Q: What does r2SCAN with semicore states give for an O atom (bonded to 3 Ga and 1 Zn at 1.85 to 2.36 Å) in a-In–Ga–Zn–O with cation ratio In:Ga:Zn = 1:2:1 (undefected host, quenched structure no. 7) (remark: such values missed their lab check; a learned potential made the glass)?
A: The ¹⁷O QCC (C_Q) is 2.80 MHz.

Q: What does PBE0-D3(BJ)//ωB97X-D3(BJ) give for the product complex of the gas-phase protolysis Rh(C2H4)2(acac) + HBr → Rh(C2H4)2Br + Hacac (singlet; Hacac: acetylacetone (enol), acac: acetylacetonate) (remark: not checked against measurements)?
A: The enthalpy minus the summed enthalpies of the isolated reactants, all at 298 K is -63.8 kJ/mol.

Task: estimate the LAK on r2SCAN geometries result for an O atom (bonded to 1 In, 2 Ga and 1 Zn at 1.88 to 2.25 Å) in amorphous In-Ga-Zn oxide (In:Ga:Zn = 3:2:1) (defect-free, quenched sample 5) (remark: such values missed their lab check; a learned potential made the glass).
Answer: ¹⁷O QCC (C_Q) 3.45 MHz

Task: estimate the harmonic transition-state theory on r2SCAN+rVV10//rev-vdW-DF2 result for the reaction Mo(CH2CHCH2)Cp(CO)2* → MoCp(CO)2* + CH2CHCH2* on Mo(321) precovered with 10.8 H per nm² (supercell area of 1.67 nm²) (remark: the same calculation in rev-vdW-DF2 missed its lab check on clean surfaces' barriers; may be too fast, as any rise to the separated fragments isn't counted).
Answer: log10 of the reactive sticking probability at 300 °C, assuming no blocking by the layer 0.0

Q: What does HSE06 give for Sc(Si)-P(C) in 4H-SiC (4H polytype, charge +1, spin 1/2, on the quasi-cubic site of C and the quasi-cubic site of Si, about Cs symmetry, nucleus: Si with 4 C at 1.84 to 1.94 Å, 1.91 Å from the atom with the most spin)?
A: The Voronoi spin population of the atom is 0.004 electrons, the PAW-sphere s spin population of the atom is -0.002 electrons, the p-orbital spin population in the atom's PAW sphere is -0.007 electrons and the atomic d spin population ρd (PAW sphere) is 0.008 electrons.

Q: What does r2SCAN give for an O atom (bonded to 3 In and 1 Zn; 3.00 Å from the defect) at an O vacancy with one H 3.4 Å away (charge -1; as H on metal; the missing O was bonded to 3 In and 1 Zn; the metals nearest to the vacant site are Zn at 1.6 Å, In at 1.9 Å, In at 1.9 Å, In at 2.8 Å and In at 3.4 Å) in a-In-Zn-O (cation ratio In:Zn = 1:1) (remark: such values missed their lab check; a learned potential made the glass; it may ionize in a larger cell; metals trap two of the electrons, and in HSE06 such forms are almost never as stable as charge +1)?
A: The ¹⁷O QCC (C_Q) is -1.22 MHz and the asymmetry parameter of the nuclear quadrupole interaction is 0.52.

Task: estimate the r2SCAN+rVV10 result for dicarbonyl(cyclopentadienyl)cobalt adsorbed on bare tantalum (110) (undissociated, 0.81 molecules/nm²).
Answer: deformation energy of the surface 0.27 eV, ΔE_def of the adsorbate 6.91 eV, interaction energy of the deformed adsorbate and surface -13.98 eV and nonlocal dispersion contribution to the adsorption energy -0.87 eV

Task: estimate the ωB97M-V/SMD//B3LYP-D4 result for the first transition state in the aqueous cleavage of the Zr-N bond of Zr(OH)3-NHZr(OH)3 (a cluster model of the oxidised surface of a nitride of Zr) by H2O2 (keeping its O-O bond) (3 further explicit waters, etchant at 1 mol/L, a path on which the metal first binds the new group; at this point: Zr-O forms).
Answer: bond order (Wiberg) of the Zr–N linkage to the departing fragment 0.59, intrinsic atomic orbital partial charge on the central zirconium atom 1.80 e, leaving-nitrogen IAO charge -0.98 e and Wiberg bond order (WBO) of the forming zirconium–oxygen bond 0.06

Q: What does PBE0-D3(BJ)/SMD//B3LYP-D4 give for the breaking of the Si-N bond by HF2⁻(aq) in SiN_x modeled as the cluster Si(OH)3-NHSiH3 (plus 6 explicit H2O, etchant conc. 1 M, proceeding associatively) (remark: this method missed its lab check)?
A: The G_rel of the reactant complex (RC) at 25 °C, with the infinitely separated reactants set to zero is 7.7 kJ/mol, the ΔG_TS1 relative to the sum of the isolated reactants (Si–F bond making, T = 25 °C) is 55.0 kJ/mol, the ΔG of the adduct intermediate with respect to the separate reactants at 25 °C is 4.0 kJ/mol, the G(TS2) − G(separated reactants) for the Si–N bond-breaking step at 25 °C is 10.4 kJ/mol and the ΔG(separated reactants → product complex) at 25 °C is -29.2 kJ/mol.

Q: What does r2SCAN give for an O atom (bonded to 3 In; to 3 In and 1 Zn without the defect; 1.89 Å from the defect) at an O vacancy (charge +2; the missing O was bonded to 4 In; nearest metals In at 2.4 Å, In at 2.5 Å, In at 2.5 Å, In at 2.7 Å and Zn at 3.5 Å) in a-In-Zn-O (cation ratio In:Zn = 2:1) (remark: such values missed their lab check; a learned potential made the glass; the sign means little, as η is near 1)?
A: The ¹⁷O QCC (C_Q) is -4.87 MHz and the asymmetry parameter of the nuclear quadrupole interaction is 0.96.

Task: estimate the PW6B95-D3(BJ)//ωB97X-D3(BJ) result for the gas-phase abstraction Cu(dmap)2 + OH → Cu(CH3N(CH2)CH2CH(CH3)O)(dmap) + H2O (dmap: 1-dimethylamino-2-propoxide) (remark: the same calculation in ωB97M-V missed its lab check on activation energies; spin-contaminated).
Answer: activation enthalpy ΔH‡ at 298 K for the singlet pathway from isolated reactants -28.6 kJ/mol

Task: estimate the r2SCAN molecular dynamics result for one impact of a neutral 25 eV Kr atom on slab of Si0.5Ge0.5(100)-(2×1) with one Cl at each end of every surface dimer (incident along the surface normal, aim point 0.1 Å from the topmost Si, trajectory 0.64 Å from Cl (1.9 Å above the top) and 0.10 Å from a top Si, T = 0 K, depth measured down from the topmost host atom (negative above)) (remark: one trajectory, not a mean).
Answer: kinetic energy of the target slab 1.3 fs into the simulation 0.00 eV, kinetic energy of the target slab 9.8 fs into the simulation 0.00 eV, kinetic energy of the target slab 18.5 fs into the simulation 0.02 eV, kinetic energy of the target slab 27.5 fs into the simulation 0.81 eV, kinetic energy of the target slab 33.7 fs into the simulation 4.26 eV and kinetic energy of the target slab 40.4 fs into the simulation 10.48 eV

Task: estimate the DD-r2SCAN result for F(O)-Ba(Hf) in monoclinic HfO2 (#14) (at the O site with 3 Hf neighbors (average distance 2.08 Å), spin moment 1 μB in the +2 charge state and 0 μB in the +1 charge state) (remark: such values missed their lab check).
Answer: vertical photoluminescence energy for electron capture at charge +2 4.03 eV

Q: What does r2SCAN+rVV10 give for the reaction La(C2H5)2* + Cl* + C2H6(g) → La(C2H5)3* + HCl(g) at a top La atom (originally bonded to 8 Cl) on (10-10)-oriented LaCl3 surface (1.96 nm² supercell) (remark: not checked against measurements)?
A: The ΔE_uptake of the ligand is 3.34 eV.

Task: estimate the r2SCAN+rVV10 result for the etch step (*Si)2SiF2 + Cl(g) → (*Si)SiClF2 + *Si• (Cl• breaking the Si-Si back bond; once the site has reacted with 1 F2) on F-terminated Si(111) with one F per top-layer Si atom (1.15 nm² supercell) (remark: not checked against measurements; an adsorbed atom starts beneath the surface; its electronic state is in doubt; without the halogen atom's spin-orbit coupling).
Answer: energy of the product relative to the separated reactants -2.39 eV

Q: What does LC-ωPBE-D3(BJ)/SMD//B3LYP-D4 give for the aqueous oxidation of the Si-H bond of SiH2(CH3)-H (a cluster model of hydrogen-rich SiC or SiCO) by peracetic acid (explicit solvation by 3 extra waters, 1 molar etchant, oxidation in more than one elementary step) (remark: this method missed its lab check)?
A: The Gibbs energy of activation at 25 °C taken as the largest increase from the reactants or any preceding minimum is 157.3 kJ/mol and the log10 of the Eyring rate constant per bond (s⁻¹) at 25 °C and 1 M etchant is -14.8.

Q: What does r2SCAN+rVV10 give for an O atom (in C4H9O; bonded to C, and to 2 Zn of the surface) of the adsorbed product of the step OH* + tBuOH → OtBu* + H2O on hydroxylated wurtzite ZnO(0001) (5.6 bridging OH/nm²) (surface coverage 0.92 nm⁻²) (remark: the slab has an unscreened polarization field; the product may have lower forms)?
A: The r(O-C) is 1.42 angstrom, the shortest O–Zn bond length to the surface is 2.08 angstrom, the longest O–Zn(surf) bond length is 2.28 angstrom and the vertical position with respect to the top non-H surface atom prior to adsorption is 0.1 angstrom.

Task: estimate the DD-RSH-CAM result for interstitial Cl in trigonal Te (P3121) (remark: an unsure finite-size correction; a charge may not be stable; a lower state may be missing; spin-orbit coupling matters here, and is left out; this method missed its lab check).
Answer: (+/−) CTL below the CBM 0.03 eV

Task: estimate the r2SCAN result for Zr on Sc's site in cubic Sc2O3 (Ia-3) (charge +1, on the Sc site with 6 O at 2.08 to 2.16 Å) (remark: such values missed their lab check).
Answer: oxygen 1s initial-state chemical shift in binding energy, referenced to the perfect lattice and averaged over the 2 atoms in the lower-valued of 2 distinct sets lying 2.1 Å from the centre of the defect 0.51 eV, initial-state O 1s core-level binding energy shift relative to the pristine crystal, averaged over 4 atoms at 2.1 Å from the defect center (higher value of 2 inequivalent site types at that distance) 0.59 eV and O 1s core-electron binding energy shift ΔCEBE referenced to defect-free bulk (initial-state model, mean of 2 atoms at a distance of 3.7 Å from the defect centre) 0.22 eV

Q: What does r2SCAN give for W in the Σ5 (001) twist grain boundary of FCC Ir (1 solute atom per 0.74 nm²) (remark: not checked against measurements)?
A: The segregation energy to the free surface, referenced to a substitutional solute in bulk Ir, most favourable site on either fracture surface (negative favours segregation) is -0.36 eV.

Q: What does HSE06 give for interstitial K in AlSb (F-43m) (remark: a lower state may be missing; this method missed its lab check)?
A: The highest stable charge q is 1 e and the lower limit of the stable charge states is 0.00 e.

Task: estimate the LAK on r2SCAN geometries result for a Zn atom (bonded to 4 O; 3.60 Å from the defect) at an O vacancy holding one H (charge -1; as H on metal; the missing O was bonded to 1 In, 1 Ga and 1 Zn; nearest metals Ga at 1.5 Å, In at 1.8 Å, Zn at 2.3 Å, In at 3.4 Å and Ga at 3.6 Å) in a-In–Ga–Zn–O with cation ratio In:Ga:Zn = 1:4:1 (remark: such values missed their lab check; a learned potential made the glass; metals trap two of the electrons, and in HSE06 such forms are almost never as stable as charge +1).
Answer: ⁶⁷Zn quadrupole coupling C_Q (eQV_zz/h) -26.7 MHz

Q: What does rev-vdW-DF2 give for the reaction AlHI* → AlH* + I* on Al-terminated D023-ZrAl3(110) (remark: this method missed its lab check)?
A: The activation barrier relative to the adsorbed reactant is 0.04 eV.

Task: estimate the LAK on r2SCAN geometries result for an O atom (bonded to 3 In and 1 Zn at 2.02 to 2.35 Å) in amorphous In-Ga-Zn oxide (In:Ga:Zn = 3:1:1) (defect-free, quenched sample 6) (remark: such values missed their lab check; a learned potential made the glass).
Answer: ¹⁷O QCC (C_Q) 1.57 MHz

Q: What does HISS give for P(Ge)-C(Ge) in Ge (spin magnetic moments of 1 and 0 μB in charge states 0 and -1, respectively) (remark: the pair isn't bound at some charges)?
A: The ΔQ in the one-dimensional configuration coordinate diagram (0/-1) is 1.54 amu^½ Å and the max. atomic displacement, 0/-1 is 0.11 angstrom.

Task: estimate the PBEsol on r2SCAN geometries result for a single interstitial W atom in a-LaAlO3 (in charge state +6, EF = (E_VBM + E_CBM)/2, averaged over the most favourable site per cell) (remark: not checked against measurements; a learned potential made the glass).
Answer: solution energy with bulk tungsten as the reference state 1.64 eV and insertion energy relative to an isolated W atom -7.51 eV

Q: What does r2SCAN+rVV10 on r2SCAN geometries give for a single interstitial Pt atom in a-Si2N2O (energetically preferred site of each cell, arithmetic mean over cells) (remark: not checked against measurements; a learned potential made the glass; the guest binds to a flaw of the glass in some cells)?
A: The (+/0) CTL above the VBM is 0.26 eV and the (0/−) CTL above the VBM is 2.64 eV.

Q: What does HSE06 give for Pb(Ga) in GaN (charge state -1)?
A: The shortest Pb–N distance around Pb (×3) is 2.26 angstrom, the Pb–N stretching force constant for the 3 nearest N neighbors is 8.0 eV/Å², the distance between Pb and its 4th closest N neighbour is 2.60 angstrom and the k_stretch(Pb–N) for the 4th nearest N is 2.1 eV/Å².

Q: What does HSE06 give for interstitial H in amorphous In-Ga-Sn-Zn oxide (In:Ga:Sn:Zn = 2:1:1:2) (site-averaged) (remark: a learned potential made the glass; probably too shallow; leaves out levels buried in the valence band, so may be too shallow)?
A: The filled Kohn-Sham defect level of H relative to the conduction band minimum (CBM) in the -1 charge state is -1.89 eV.

Q: What does r2SCAN+rVV10 give for layered hexagonal (held flat) AlN with Sr on 4.17% of the cation sites and Hf on 4.17% of the cation sites (stress-free, one quasi-random Al44Sr2Hf2N48 cell) (remark: not checked against measurements)?
A: The ΔE relative to wurtzite is 236.8 meV per formula unit.

Task: estimate the DD-r2SCAN result for La(Zr) in monoclinic ZrO2 (spin magnetic moments of 3 and 2 μB in charge states +2 and +1, respectively) (remark: the same atoms are lower as another defect; such values missed their lab check).
Answer: vertical photoluminescence energy for electron capture at charge +2 3.92 eV

Task: estimate the r2SCAN result for Pd(i) in rutile GeO2 (#136) (at the energy minimum of the migration path) (remark: not checked against measurements).
Answer: Ω_rel for q = +2 with EF at the valence-band maximum 21.9 Å^3 and relaxation volume in charge state +2 with the Fermi level at the conduction band minimum 38.4 Å^3